First-principles data

NiAs-type MoN [P6<sub>3</sub>/mmc], [0001] axis strained uniaxially by -1.5% | PBEsol | mean density of states in a window of roughly ±0.2 eV centred on E<sub>F</sub>: 0.471 states/eV per atom | mean carrier speed at the Fermi energy: 6.944 10⁵ m/s | energy difference ΔE with respect to the unstrained lattice: 4.737 meV atom⁻¹ | σ<sub>uniaxial</sub> (tensile > 0): -10.54 GPa